We ran PBEsol on neutral antisite scandium on the hafnium sublattice (site 1 of 3) in monoclinic ScHf5N6 (space group C2/m, no. 12) (supercell size: 36 atoms, reference: pure elements) and found that its formation enthalpy is -0.8 eV.
When a neutral missing titanium atom (site 6 of 7) in monoclinic WTi7Si5Ge3 (space group Pm, no. 6) (supercell size: 32 atoms, reference: pure elements) is calculated with HSE06 (remark: doubtful: it includes the strain energy of another functional's geometry), the formation enthalpy is 2.4 eV.